Computed values

rhombohedral Hf₂Co₃Ir (space group #166)
functional: r²SCAN
net spin moment: 0.68 μ_B/atom

monoclinic K₃Ce₂PuSe₆ (space group #12)
functional: r2SCAN+rVV10
net spin moment: 0.58 μ_B/atom